DFT results

crystal, space group, system, functional, remark, result, measured
Ti4NiGaN2, P-6m2, "(11-20) surface, 5.9 Å film", r2SCAN, -, γ_surf 2.12 J m-2, -
Bi3Ba7O2, I4/mmm, "neutral Ba-site vacancy (site 2 of 3), 24-atom cell, chemical potentials of the pure elements", MACE-MPA-0 (machine-learned potential), -, energy of formation 1.66 eV, -
Au6AgIn2, P42/mnm, "(100) surface, 4.4 Å film", HSE06, doubtful, work function 4.38 eV, -
RbH3O2, Cmc2_1, "K at the Rb position, site fraction 1/6", evGW0@r2SCAN, -, computed largest spacing between adjacent energy levels near the Fermi level 7.425 eV; computed E_LUMO − E_HOMO 7.425 eV, -
SnS2, R-3m, "2D form, thickness 1 layer", LDA, -, ionization potential 6.99 eV, "SnS2 (P-3m1): ionisation energy 6.44 eV (single crystal, 300 K, slight surface contamination, possible band bending, XPS)"
AgScTe2(11-20), R3m, d_slab = 8.4 Å, HISS+SOC, doubtful: it includes the strain energy of another functional's geometry, γ_surf 0.39 J m-2, -
Zr6AlC4, P21/m, "neutral Al vacancy, 44-atom cell, from the pure elements", HSE06, doubtful: it includes the strain energy of another functional's geometry, energy of formation 2.39 eV, -
BiRhBa2N, P4/mmm, "O at the N position, site fraction 1/6", r2SCAN, -, cell parameter a 6.117 Å; c 3.760 Å; average distance from the dopant site to its 2 nearest neighbors 1.996 Å; change in average atomic volume -0.082 %, -
Co7Mo5W, R3m, "Hf at the W position, site fraction 1/4", SevenNet-0 (machine-learned potential), -, ΔE_sub -0.47 eV, -
SnCa3, P6_3/mmc, "neutral Sn-site vacancy, 24 atoms/cell", r2SCAN+SOC, -, density of states within about 0.4 eV of the Fermi energy 0.615 states/eV per atom, -
Li2NaCs2Br5, C2/m, -, PET-OMat-S+D3(BJ) (machine-learned potential), -, GH 8.35 GPa; modulus of elasticity (Hill average) 21.35 GPa; highest zone-center phonon frequency of the computed cell 341.5 cm^-1; Poisson's ratio from the Hill-averaged bulk and shear moduli 0.278; isotropic aggregate VP 2.714 km/s; transverse elastic wave velocity in the polycrystal 1.506 km/s, -
Sc3TaNb2C6, C2/m, "(010) surface, 9.5 Å film", vdW-DF2, -, density of states within about 0.2 eV of the Fermi energy 0.258 states/eV per atom, -